{"compound": "(N2O)(SO2F2)2", "space_group": "#1", "method": "r²SCAN+rVV10", "hole self-trapping energy [eV]": 0.09, "hole polaron level depth (ε_pol − E_VBM) [eV]": 0.31}
{"compound": "Mg4Zn4P12ON24", "space_group": "#215", "method": "r²SCAN+rVV10", "hole self-trapping energy [eV]": 1.08, "hole polaron level depth (ε_pol − E_VBM) [eV]": 2.23}
{"compound": "β-AlH3", "method": "r2SCAN meta-GGA", "remark": "no self-trapped carrier was found", "hole self-trapping energy [eV]": 0.00}
{"compound": "RbLiO", "space_group": "#62", "method": "r2SCAN meta-GGA", "hole self-trapping energy [eV]": 0.66, "hole polaron level depth (ε_pol − E_VBM) [eV]": 1.60}
{"compound": "Mg2S2Cl3", "space_group": "#5", "method": "r2SCAN meta-GGA", "hole self-trapping energy [eV]": 1.02, "hole polaron level depth (ε_pol − E_VBM) [eV]": 1.64}
{"compound": "corundum-type Mg4Ta2O9", "method": "r2SCAN meta-GGA", "hole self-trapping energy [eV]": 0.87, "hole polaron level depth (ε_pol − E_VBM) [eV]": 2.31}
{"compound": "DySCl", "space_group": "#59", "method": "r²SCAN+rVV10", "hole self-trapping energy [eV]": 0.07, "hole polaron level depth (ε_pol − E_VBM) [eV]": 0.86}
{"compound": "Na2CdSiS4", "space_group": "I-42m", "method": "r2SCAN meta-GGA", "hole self-trapping energy [eV]": 0.04, "hole polaron level depth (ε_pol − E_VBM) [eV]": 0.70}
{"compound": "Dy10TiSi9O34", "space_group": "#8", "method": "r2SCAN meta-GGA", "hole self-trapping energy [eV]": 1.47, "hole polaron level depth (ε_pol − E_VBM) [eV]": 3.15}
{"compound": "Sc2TeO6", "space_group": "P321", "method": "r2SCAN meta-GGA", "hole self-trapping energy [eV]": 0.73, "hole polaron level depth (ε_pol − E_VBM) [eV]": 1.92}
{"compound": "B8 BaO", "method": "r2SCAN meta-GGA", "hole self-trapping energy [eV]": 0.20, "hole polaron level depth (ε_pol − E_VBM) [eV]": 1.10}
{"compound": "double perovskite Sr2AlTaO6", "space_group": "Fm-3m", "method": "r2SCAN meta-GGA", "hole self-trapping energy [eV]": 0.22, "hole polaron level depth (ε_pol − E_VBM) [eV]": 0.96}
{"compound": "Mg2Ga3S6", "space_group": "#1", "method": "r2SCAN meta-GGA", "hole self-trapping energy [eV]": 1.02, "hole polaron level depth (ε_pol − E_VBM) [eV]": 2.17}
{"compound": "ordered Mg0.5Zn0.5S", "space_group": "#122", "method": "r2SCAN meta-GGA", "remark": "no self-trapped carrier was found", "hole self-trapping energy [eV]": 0.00}
{"compound": "LiAlSn2F12", "space_group": "#148", "method": "r2SCAN meta-GGA", "hole self-trapping energy [eV]": 1.58, "hole polaron level depth (ε_pol − E_VBM) [eV]": 3.69, "hole polaron hopping barrier [eV]": 0.02}
{"compound": "Na4Sn2Si3O12", "space_group": "#167", "method": "r2SCAN meta-GGA", "hole self-trapping energy [eV]": 0.65, "hole polaron level depth (ε_pol − E_VBM) [eV]": 2.01, "STH level depth on oxygen [eV]": 2.01}
{"compound": "Na3AgMg4(PO4)4·4H2O", "space_group": "#1", "method": "r2SCAN meta-GGA", "hole self-trapping energy [eV]": 1.35, "hole polaron level depth (ε_pol − E_VBM) [eV]": 2.82}
{"compound": "BaB4O7", "space_group": "Pnma", "method": "r2SCAN meta-GGA", "hole self-trapping energy [eV]": 0.73, "hole polaron level depth (ε_pol − E_VBM) [eV]": 2.07}
{"compound": "Cs2LiScCl6", "space_group": "#225", "method": "r²SCAN+rVV10", "hole self-trapping energy [eV]": 0.72, "hole polaron level depth (ε_pol − E_VBM) [eV]": 2.42}
{"compound": "B2O3", "space_group": "#176", "method": "r²SCAN+rVV10", "hole self-trapping energy [eV]": 0.86, "hole polaron level depth (ε_pol − E_VBM) [eV]": 2.26}
{"compound": "CaC2-III", "method": "r2SCAN meta-GGA", "hole self-trapping energy [eV]": 0.46, "hole polaron level depth (ε_pol − E_VBM) [eV]": 1.11}
{"compound": "pyrochlore Y2Hf2O7", "space_group": "#227", "method": "r2SCAN meta-GGA", "hole self-trapping energy [eV]": 0.60, "hole polaron level depth (ε_pol − E_VBM) [eV]": 1.89}
{"compound": "KAlF4", "space_group": "P4/mbm", "method": "r²SCAN+rVV10", "hole self-trapping energy [eV]": 2.09, "hole polaron level depth (ε_pol − E_VBM) [eV]": 4.69, "hole polaron hopping barrier [eV]": 0.42}
{"compound": "ordered K0.5Na0.5SbF5", "space_group": "#1", "method": "r²SCAN+rVV10", "hole self-trapping energy [eV]": 1.61, "hole polaron level depth (ε_pol − E_VBM) [eV]": 3.19}
{"compound": "Cs3TaO4", "space_group": "Pmmn", "method": "r²SCAN+rVV10", "hole self-trapping energy [eV]": 0.45, "hole polaron level depth (ε_pol − E_VBM) [eV]": 1.21}
{"compound": "CaSiN2", "space_group": "Pbca", "method": "r²SCAN+rVV10", "hole self-trapping energy [eV]": 0.23, "hole polaron level depth (ε_pol − E_VBM) [eV]": 0.74}
{"compound": "Y4Al4O11", "space_group": "#1", "method": "r2SCAN meta-GGA", "remark": "no self-trapped carrier was found", "hole self-trapping energy [eV]": 0.00}
{"compound": "Cs8(N3)7(OH)", "space_group": "Pmm2", "method": "r2SCAN meta-GGA", "hole self-trapping energy [eV]": 1.08, "hole polaron level depth (ε_pol − E_VBM) [eV]": 2.17}
{"compound": "Rb2TeO4", "space_group": "#12", "method": "r2SCAN meta-GGA", "hole self-trapping energy [eV]": 0.95, "hole polaron level depth (ε_pol − E_VBM) [eV]": 2.57}
{"compound": "Li7Cu(SO4)4·4H2O", "space_group": "P1", "method": "r2SCAN meta-GGA", "hole self-trapping energy [eV]": 1.26, "hole polaron level depth (ε_pol − E_VBM) [eV]": 2.78}
{"compound": "Na12Nb4O15(O2)", "space_group": "Cm", "method": "r2SCAN meta-GGA", "hole self-trapping energy [eV]": 1.44, "hole polaron level depth (ε_pol − E_VBM) [eV]": 2.91}
{"compound": "Na2Sr(O2)2", "space_group": "#12", "method": "r2SCAN meta-GGA", "hole self-trapping energy [eV]": 1.10, "hole polaron level depth (ε_pol − E_VBM) [eV]": 2.63}